{"compound": "amorphous SiO2 with 4.1 OH/nm²", "system": "full inhibitor layer of 3-hexyne (bound by hexyne + H* → C6H11*), surface cell area 1.45 nm², 3.4 molecules nm⁻²", "method": "r2SCAN+rVV10", "remark": "this method missed its lab check on layers' densities and losses; one patch of a glass that a learned potential made; the layer with a gap isn't in its best packing; the slab has a lower form; this layer may not form", "reaction energy for refilling the vacancy left by the most weakly bound molecule [eV]": -1.52}